crystal  space group  method  calculated band gap [eV]
SrLa4Te5  I4/mmm  HSEsol  0.0